Q: What does rev-vdW-DF2 give for an adsorbed H atom on the Si-terminated Mo3Si(110) surface precovered with 7.4 Br atoms/nm² (A = 1.35 nm²)?
A: The shortest H–Mo bond length between adsorbate and surface is 1.90 Å.

Q: What does transition-state theory on r2SCAN+rVV10 give for the reaction N-H* + Mo(NMe2)4 → N-Mo(NMe2)3* + HNMe2 (Mo(NMe2)4 = tetrakis(dimethylamido)molybdenum) on β-Si3N4(0001) surface terminated with 6.0 OH nm⁻² and 6.0 NH nm⁻² (surface cell area 1.50 nm², p = 10 Pa) (remark: this method missed its lab check on sticking probabilities; a higher saddle may lie on the way; an unconfirmed saddle; its electronic state is in doubt; the slab has a lower form; with estimated vibrations)?
A: The log10(ν / s⁻¹) of the reaction out of the adsorbed state at 250 °C is 9.9 and the log10 k_fwd (k_fwd in s⁻¹, adsorbed reactant) at 250 °C is -2.5.

Task: estimate the r2SCAN-D4//ωB97X-D3(BJ) result for the gas-phase dissociative electron attachment e⁻ + BH2Et → BH2 + C2H5⁻ (remark: not checked against measurements).
Answer: thermodynamic energy threshold E_thr at 0 K 4.46 eV

Task: estimate the optB88-vdW//rev-vdW-DF2 result for the reaction Ru(C2H5)Cp(CO)2(g) + 2 HCHO(g) → Ru(s) + 7/2 C2H2(g) + 4 CO(g) + 7/2 H2(g) (remark: this method missed its lab check, putting depositions too far uphill).
Answer: E_elec(products) − E_elec(reactants) 10.56 eV, reaction free energy at 200 °C with each gas at 1 bar 3.98 eV, reaction free energy at 300 °C with each gas at 1 bar 2.83 eV and reaction free energy at 400 °C with each gas at 1 bar 1.68 eV